First-principles data

r2SCANh gives Be₈Cd₈Ge₁₆BiP₃₁ (P1) a calculated bandgap of 1.54 eV.

r²SCAN gives Hf5Ga2C3 (R-3m) a D_calc of 11.46 g cm⁻³, an E_compound − E_competing phases of 9 meV per atom, an E_coh of 6.99 eV atom⁻¹ and a total DOS at the Fermi energy of 0.23 per eV per atom.

r²SCAN gives Sc₃Mn₄Ge₄ (Immm) a volume per atom of 17.1 Å^3/atom.

r²SCAN gives Y₂Mo₄O₁₅ (100) (P2₁/c) an E_surf of 0.44 J m-2.

When AgInTe2 (I-42d) is measured, the cohesive energy is 2.68 eV per atom (mass spectrometry). When AgInTe2 (chalcopyrite, I-42d) is measured, the density is 6.12 g/cm³ (X-ray). r2SCAN+rVV10 gives AgInTe₂ (P4̄m2) a D_calc of 5.93 g cm⁻³, an E_compound − E_competing phases of 9 meV per atom and an E_coh of 3.00 eV atom⁻¹.

r²SCAN gives K₂MnP₂ (Ibam) a formation energy of -0.52 eV atom⁻¹.

r²SCAN gives an interstitial F atom in Zr₄SiN₂ (Cmcm) an interstitial fluorine binding energy of 2.99 eV, a ΔV on adding one F atom of 7.7 Å^3 and a change in the cell's net magnetic moment due to a single fluorine interstitial of 0.00 Bohr magnetons.

r²SCAN predicts that rhombohedral LaAlO₃ (123̄2) has an E_surf of 1.57 J m-2.

r2SCAN+rVV10 predicts that Nb₂Ni₅Te₆ (P1̄) has a B0 of 57 GPa.

r2SCAN+rVV10 predicts that AgCuHgGeS₄ (I4̄) has a calculated bandgap of 0.28 eV.

HSE06 predicts that Bi₂Sn₂S₅ (P3̄m1) has a calculated direct band gap of 0.80 eV.

r2SCAN+rVV10 predicts that Mg₂Ga₂Se₂S₃ (P3̄m1) has a calculated bandgap of 1.99 eV.

r2SCAN+U predicts that interstitial B in CaFeO2 (P-421m) has an interstitial boron binding energy of -3.23 eV, a ΔV on adding one B atom of 20.4 Å^3 and a change in the cell's net magnetic moment due to a single boron interstitial of 1 Bohr magnetons.

r²SCAN gives Ag₁₃Ga₅ (113̄) (Pm) an adsorption energy of the undissociated H₂O molecule with the r²SCAN meta-GGA of -0.34 eV.

B3LYP gives Cu8GaAl7O16 (R-3m) a calculated bandgap of 3.67 eV.

HSE06 predicts that Sr₆YIn(BO₃)₆ (R3̄) has a volume per atom of 12.7 Å^3/atom.

r²SCAN predicts that the (210) surface of Mo3Al2C (P4132) has a vacuum work function of 4.34 eV.

r²SCAN gives Ba7MnAl16O32 (P1) (remark: the magnetic order is undecided) a magnetic moment per atom of 0.09 μB/atom.

G0W0@r2SCAN (with r2SCAN's spin-orbit coupling added) gives Bi₂MoO₆ (Cmce) a calculated direct QP gap (G₀W₀+SOC) of 1.07 eV and a calculated offset of the smallest direct gap above the band gap in G0W0 with SOC of 0.00 eV.

PBEsol predicts that RhAs (011) (Pnma) has an E_surf of 0.92 J m-2.

r²SCAN predicts that the (011) surface of Ce2Ru3Ir3B4 (P2/m) has an E_surf of 2.34 J m-2.

HSE06, on the structure from r2SCAN, of the electrons alone, at long wavelengths predicts that Ca₂Mn₃O₈ (C2/m) has a birefringence Δn of 0.466 and a refractive index n of 2.202.

Measurements on K2SeO4 (Pnma) find a formation enthalpy of -1110 kJ/mol, or -1.643 eV/atom (298 K). r2SCAN+rVV10 predicts that K2SeO4 (Pnma) has a formation energy of -1.60 eV atom⁻¹.

r²SCAN gives an interstitial He atom in rocksalt YS a change in the cell's net magnetic moment due to a single helium interstitial of 0.00 Bohr magnetons.

r²SCAN gives ZrHg (110) (P4/mmm) an E_surf of 1.32 J m-2.

r²SCAN predicts that Na₃GdI₂Br₄ (010) (P2₁/c) has a valence band maximum below the vacuum level of 6.86 eV.

r²SCAN predicts that PbYO (001) (P4/nmm) (remark: on the Y side of (001), next to Y) has an energy of dissociatively adsorbed H₂ with adjacent fragments, using the r²SCAN functional of -1.52 eV and an ETS for H₂ dissociation in r2SCAN of -0.02 eV.

r²SCAN gives ZrTaN (P4/nmm) a D_calc of 10.96 g cm⁻³, an E_compound − E_competing phases of 33 meV per atom, an E_coh of 7.39 eV atom⁻¹ and a total DOS at the Fermi energy of 0.47 per eV per atom.

r2SCAN+U gives Ti₇NbV₁₆O₃₂ (I4̄2m) a volume per atom of 11.1 Å^3/atom.

r²SCAN gives Ru₁₆SnSi₁₅ (Fm3̄m) a D_calc of 8.85 g cm⁻³, an E_compound − E_competing phases of 47 meV per atom, an E_coh of 6.02 eV atom⁻¹ and a total DOS at the Fermi energy of 0.12 per eV per atom.

r²SCAN predicts that Ho₃Co₄Ga₄ (111) (I4̄3m) (spin-paired calculation) has an E_surf of 1.75 J m-2.

r²SCAN gives SmTiPt₆ (P4/mmm) (remark: 4f moments left out) a magnetic moment per atom of 0.00 μB/atom.